Benchmark for C-type Ce2O3

Density. Calculations give 6.16 g/cm³ with r2SCAN+U. In the lab it is 6.2 g/cm³ (cubic, 298 K).